First-principles data

Q: What does PET-MAD-S 1.6 (machine-learned potential) give for SrBaNI (space group P-3m1)?
A: The lowest optical phonon at the zone centre (negative if imaginary) is 35.69 cm⁻¹, the mean lattice thermal conductivity at 300 K is 1.498 W/(m K), the lattice thermal conductivity across the c axis at 300 K is 1.718 W/(m K), the lattice thermal conductivity along the c axis at 300 K is 1.058 W/(m K) and the mean lattice thermal conductivity at 300 K with a single isotope of each element is 1.499 W/(m K).

Task: estimate the r2SCAN+SOC result for MgTaCo2 (space group P4/mmm).
Answer: density of states within about 0.2 eV of the Fermi level 0.481 states/eV per atom, largest spin moment on one atom 1.001 μB and largest orbital moment on one atom, in size 0.036 μB

Task: estimate the PBEsol result for copper aluminum selenide (space group P4$_{2}$/m) ((001) in-plane biaxial strain of +1.5%).
Answer: calculated smallest direct gap 2.727 eV
In the lab, unstrained CuAlSe2 (chalcopyrite, I-42d) shows a band gap of 2.65 eV (110 K, direct).

Task: estimate the PBEsol result for Ca$_{6}$S$_{5}$Se (space group C2/m) (uniaxial strain ε = -1% along [100]).
Answer: lowest optical phonon at the zone centre (negative if imaginary) 126.3 cm⁻¹, mean electronic relative permittivity 5.332 and long-wavelength refractive index (mean over directions) 2.309

Q: What does HSE06 give for Pb4SSe2Te (space group R3m)?
A: The calculated smallest direct gap is 0.909 eV.

Task: estimate the HSE06 result for CrWPt$_{2}$ (space group C2/m).
Answer: net moment 0.73 μB per atom

Task: estimate the PBEsol result for ordered Hg$_{0.5}$Cd$_{0.5}$SnSb$_{2}$ (space group I$\bar{4}$) (remark: without LO-TO splitting).
Answer: top optical phonon 176 cm⁻¹

Q: What does PBEsol give for Ta2TiN3 (space group P63/mmc)?
A: The bulk modulus is 326 GPa.

Task: estimate the HSE06 result for YNi2In (space group R-3m).
Answer: energy of formation -0.43 eV per atom

Task: estimate the rMS-RPBEl result for TlCdRhI6 (space group P312).
Answer: mean electron mass 0.79 electron masses

Task: estimate the r2SCAN result for AlZn$_{3}$ (space group R$\bar{3}$m) ((0001) in-plane biaxial strain of -3%).
Answer: density of states within about 0.2 eV of the Fermi level 0.279 states/eV per atom and mean Fermi velocity 14.10 10⁵ m/s

Q: What does PBEsol give for MgGa2HfO6 (space group R3) (+1.2% uniaxial strain along [11-20])?
A: The energy relative to the unstrained cell is 1.031 meV/atom and the uniaxial stress, positive in tension is 2.640 GPa.

Task: estimate the LDA result for SrAgSeCl (space group P4/nmm).
Answer: mean electron mass 0.20 electron masses

Task: estimate the HSE06 result for calcite-type magnesium carbonate (uniaxial strain ε = -1.5% along [1$\bar{1}$00]).
Answer: calculated smallest direct gap 7.611 eV

Q: What does HSE06 give for half-Heusler CdCuSb?
A: The volume is 21.2 Å³ per atom.

Task: estimate the MACE-MPA-0 (machine-learned potential) result for PtCu$_{3}$Ag$_{2}$ (space group P$\bar{3}$m1).
Answer: lowest optical phonon at the zone centre (negative if imaginary) 40.68 cm⁻¹

Task: estimate the r2SCAN result for ZnPbF$_{6}$ (space group R$\bar{3}$).
Answer: density 7.007 g/cm³, mean distance to the nearest neighbour 2.120 Å, lattice constant a 6.587 Å, lattice constant c 7.315 Å and mean distance from the Zn site to its 12 nearest neighbours 2.557 Å

Task: estimate the GAM result for VCrB2 (space group Amm2) (at 5 GPa).
Answer: calculated band gap 0.00 eV

Q: What does GFN1-xTB (tight binding) give for B$_{5}$N$_{4}$As (space group I$\bar{4}$) (constrained to the B$_{5}$N$_{4}$P lattice)?
A: The calculated band gap is 6.26 eV.

Task: estimate the r2SCAN result for LaMoN3 (space group Pmc21) (+0.8% uniaxial strain along [010]).
Answer: lattice constant a 3.862 Å, lattice constant b 5.801 Å, lattice constant c 6.023 Å, density 6.815 g/cm³, mean distance to the nearest neighbour 1.974 Å and shortest distance from Mo to its first shell of neighbours 1.788 Å

Q: What does PBEsol give for SrMgIn$_{2}$ (space group Fm$\bar{3}$m)?
A: The calculated band gap is 0.00 eV.

Task: estimate the r2SCAN result for Mg3CdTe3S (space group R3m) (remark: doubtful).
Answer: hole mass (harmonic mean over directions) 0.438 m_e

Task: estimate the r2SCAN result for ordered YP$_{0.75}$Sb$_{0.25}$ (space group Cmmm).
Answer: calculated band gap 0.00 eV

Task: estimate the PET-OMAD-S (machine-learned potential) result for trisilver arsenate (space group P$\bar{4}$3n) ((001) in-plane biaxial strain of +3%) (remark: without LO-TO splitting).
Answer: top optical phonon 728 cm⁻¹